Calculated properties

At the DD-PBE0 on HSE06 geometries level, a K_Ga center in beta-Ga₂O₃ (No. 12) (charge -1, spin 1/2, on the Ga site with 6 O at a mean 2.00 Å, about C1 symmetry, nucleus: Ga with 6 O at 1.94 to 2.08 Å, 4.13 Å from the atom with the most spin) (remark: this charge is never the stable one) shows a quadrupole coupling eQVzz/h of ⁶⁹Ga of 11.0 MHz and a net spin on the atom (in its Voronoi cell) of 0.001 electrons.

At the DD-PBE0 on HSE06 geometries level, Mn_Ga-Ge_Ga in wurtzite GaN (No. 186) (charge 0, spin 5/2, about C1 symmetry, nucleus: Ga with 4 N at 1.91 to 1.96 Å, 3.17 Å from the atom with the most spin) shows a quadrupole coupling eQVzz/h of ⁶⁹Ga of -11.4 MHz and a net spin on the atom (in its Voronoi cell) of 0.011 electrons.